* Hf₂PtSe₄TeS (Cm, no. 8): PET-OMat-S+D3(BJ) (machine-learned potential) (remark: doubtful: the cell and its end members may not have kept one structure) energy of mixing from Hf2PtSe4Te2 and Hf2PtSe4S2 in the Cm structure -23.59 meV/atom